Formula; System; Functional; Remark; Shortest distance from the molecule's Cl to the surface's Cu [Å]; Shortest distance from the molecule's Hf to an inhibitor's S [Å]; Shortest distance from the molecule's Hf to the surface's Cu [Å]; Height of the precursor's Hf above the undisturbed layer's top heavy atom [Å]; Net Bader charge of the adsorbed molecule [e]
Cu(111) (clean surface); "HfCl4 adsorbed on a full inhibitor layer of diethyl sulfide (bound by Et2S → C4H9S* + ½ H2; 2.7 per nm²), simulation cell cross-section 1.48 nm²"; r²SCAN+rVV10; the inhibitors move aside, over an unknown barrier; 2.53; 2.76; 2.82; -1.1; -0.32